Computed values

Task: estimate the HSE06 result for carbon-site phosphorus neighboring silicon-site vanadium in 4H-silicon carbide (4H polytype, charge +1, spin 1/2, on the quasi-cubic site of C and the quasi-cubic site of Si, about Cs symmetry, nucleus: Si with 4 C at 1.86 to 1.89 Å, 3.22 Å from the atom with the most spin, mean of 2 alike).
Answer: ∫(ρ↑ − ρ↓) dV over the atom's Voronoi cell 0.004 electrons, s contribution to the site's PAW-sphere spin magnetisation 0.001 electrons and p contribution to the site's PAW-sphere spin magnetisation 0.002 electrons

Q: What does DD-PBE0 on HSE06 geometries give for a substitutional carbon dopant neighboring a substitutional indium dopant in silicon-I (charge 0, spin 1/2, about Cs symmetry, nucleus: In with 1 C at 2.31 Å and 3 Si at 2.56 to 2.61 Å, part of the defect, 2.61 Å from the atom with the most spin) (remark: the cell is far too small for this state)?
A: The ∫(ρ↑ − ρ↓) dV over the atom's Voronoi cell is 0.048 electrons.

Q: What does r²SCAN on HSE06 geometries give for aluminum-site beryllium neighboring a nitrogen vacancy in wurtzite aluminum nitride in P6_3mc (charge -1, spin 1/2, about Cs symmetry, nucleus: N with 4 Al at 1.86 to 1.94 Å, 4.78 Å from the atom with the most spin, mean of 2 alike)?
A: The ∫(ρ↑ − ρ↓) dV over the atom's Voronoi cell is 0.052 electrons.

Task: estimate the PBEsol on HSE06 geometries result for nitrogen-site arsenic neighboring gallium-site iron in wurtzite gallium nitride in P6_3mc (charge 0, spin 5/2, about C3v symmetry, nucleus: Fe with 3 N at 1.95 Å and 1 As at 2.30 Å, part of the defect and with the most spin).
Answer: ∫(ρ↑ − ρ↓) dV over the atom's Voronoi cell 3.662 electrons

Task: estimate the r²SCAN on HSE06 geometries result for hafnium-site manganese in ordered Hf0.5Zr0.5O2 in Pc (polar orthorhombic phase, Hf and Zr in alternate (001) planes, charge -2, spin 5/2, about C1 symmetry, nucleus: Zr with 7 O at 2.06 to 2.26 Å, 3.43 Å from the atom with the most spin).
Answer: ∫(ρ↑ − ρ↓) dV over the atom's Voronoi cell 0.003 electrons

Q: What does r²SCAN on HSE06 geometries give for silicon-site hafnium neighboring oxygen-site sulfur in α-quartz silica in P3_221 (charge -1, spin 1/2, about C1 symmetry, nucleus: Hf with 3 O at 1.94 to 1.97 Å and 1 S at 2.42 Å, part of the defect and with the most spin) (remark: this charge is never the stable one)?
A: The ∫(ρ↑ − ρ↓) dV over the atom's Voronoi cell is 0.405 electrons.

Task: estimate the HSE06 result for phosphorus-site oxygen neighboring gallium-site silicon in zinc blende gallium phosphide in F-43m (charge -1, spin 1/2, about C1 symmetry, nucleus: Ga with 3 P at 2.42 to 2.57 Å and 1 Ga at 2.81 Å, 2.81 Å from the atom with the most spin) (remark: this charge is never the stable one).
Answer: ∫(ρ↑ − ρ↓) dV over the atom's Voronoi cell 0.174 electrons, s contribution to the site's PAW-sphere spin magnetisation 0.133 electrons, p contribution to the site's PAW-sphere spin magnetisation 0.034 electrons and d contribution to the site's PAW-sphere spin magnetisation 0.001 electrons

Task: estimate the PBEsol on HSE06 geometries result for Tc on Al's site in α-Al2O3 in R-3c (charge +1, spin 3/2, about C3 symmetry, nucleus: Tc with 6 O at 1.96 to 2.00 Å, part of the defect and with the most spin).
Answer: ∫(ρ↑ − ρ↓) dV over the atom's Voronoi cell 2.222 electrons

Q: What does r²SCAN on HSE06 geometries give for a substitutional aluminum dopant neighboring a substitutional sulfur dopant in cubic diamond (carbon) (charge 0, spin 1/2, about Cs symmetry, nucleus: C with 4 C at 1.52 to 1.57 Å, 2.48 Å from the atom with the most spin, mean of 2 alike)?
A: The ∫(ρ↑ − ρ↓) dV over the atom's Voronoi cell is 0.012 electrons.

Task: estimate the PBEsol on HSE06 geometries result for an interstitial titanium atom in diamond-cubic germanium (at the measured lattice, charge +2, spin 1, about C3v symmetry, nucleus: Ti with 10 Ge at 2.57 to 2.93 Å, part of the defect and with the most spin).
Answer: ∫(ρ↑ − ρ↓) dV over the atom's Voronoi cell 1.218 electrons

Task: estimate the HSE06 result for oxygen-site fluorine neighboring tin-site zinc in cassiterite (tin dioxide) (charge 0, spin 1/2, about Cs symmetry, nucleus: Sn with 6 O at 1.99 to 2.16 Å, 2.16 Å from the atom with the most spin).
Answer: ∫(ρ↑ − ρ↓) dV over the atom's Voronoi cell -0.006 electrons, s contribution to the site's PAW-sphere spin magnetisation -0.003 electrons, p contribution to the site's PAW-sphere spin magnetisation -0.007 electrons, d contribution to the site's PAW-sphere spin magnetisation -0.002 electrons and f-projected spin magnetization within the atom's PAW sphere 0.001 electrons

Task: estimate the r²SCAN on HSE06 geometries result for oxygen-site sulfur neighboring an interstitial fluorine atom in monoclinic hafnium oxide in P2_1/c (charge 0, spin 1/2, on the O site with 3 Hf at a mean 2.08 Å, about C1 symmetry, nucleus: Hf with 7 O at 2.10 to 2.25 Å and 1 S at 2.55 Å, 2.55 Å from the atom with the most spin) (remark: this charge is never the stable one).
Answer: ∫(ρ↑ − ρ↓) dV over the atom's Voronoi cell -0.002 electrons

Task: estimate the PBEsol on HSE06 geometries result for yttrium-site silicon neighboring an yttrium vacancy in cubic yttrium oxide (charge -1, spin 1/2, on the Y site with 6 O at a mean 2.28 Å and the Y site with 6 O at a mean 2.28 Å, about C1 symmetry, nucleus: Y with 6 O at 2.24 to 2.35 Å, 5.32 Å from the atom with the most spin) (remark: this charge is never the stable one).
Answer: ∫(ρ↑ − ρ↓) dV over the atom's Voronoi cell 0.001 electrons

Task: estimate the HSE06 result for Si on B's site next to a vacancy of B in BN in F-43m (charge 0, spin 1, about Cs symmetry, nucleus: Si with 4 N at 1.62 to 1.72 Å, part of the defect, 4.0 Å from the atom with the most spin).
Answer: ∫(ρ↑ − ρ↓) dV over the atom's Voronoi cell 0.003 electrons, p contribution to the site's PAW-sphere spin magnetisation 0.001 electrons and d contribution to the site's PAW-sphere spin magnetisation 0.002 electrons

Task: estimate the r²SCAN on HSE06 geometries result for zirconium-site scandium neighboring an oxygen vacancy in monoclinic zirconia (charge +2, spin 1/2, on the O site with 3 Zr at a mean 2.09 Å, about C1 symmetry, nucleus: Zr with 7 O at 2.03 to 2.27 Å, 2.22 Å from the atom with the most spin).
Answer: ∫(ρ↑ − ρ↓) dV over the atom's Voronoi cell -0.010 electrons

Q: What does HSE06 give for a phosphorus vacancy neighboring an interstitial hydrogen atom in zinc blende indium phosphide (charge +1, spin 1/2, about Cs symmetry, nucleus: In with 4 P at 2.55 to 2.56 Å, 4.23 Å from the atom with the most spin, mean of 2 alike) (remark: this charge is never the stable one)?
A: The ∫(ρ↑ − ρ↓) dV over the atom's Voronoi cell is 0.019 electrons, the s contribution to the site's PAW-sphere spin magnetisation is 0.006 electrons, the p contribution to the site's PAW-sphere spin magnetisation is 0.011 electrons and the d contribution to the site's PAW-sphere spin magnetisation is 0.004 electrons.

Task: estimate the DD-PBE0 on HSE06 geometries result for a silicon-on-hafnium antisite defect neighboring an oxygen vacancy in hafnon (hafnium silicate) (charge -1, spin 1/2, about C1 symmetry, nucleus: Si with 3 O at 1.74 to 1.76 Å, part of the defect and with the most spin).
Answer: ∫(ρ↑ − ρ↓) dV over the atom's Voronoi cell 0.628 electrons

Q: What does r²SCAN on HSE06 geometries give for oxygen-site nitrogen neighboring a lanthanum vacancy in hexagonal lanthanum oxide (charge -3, spin 1/2, on the O site with 6 La at a mean 2.73 Å, about C1 symmetry, nucleus: La with 6 O at 2.37 to 2.78 Å and 1 N at 2.42 Å, 2.42 Å from the atom with the most spin)?
A: The ∫(ρ↑ − ρ↓) dV over the atom's Voronoi cell is 0.061 electrons.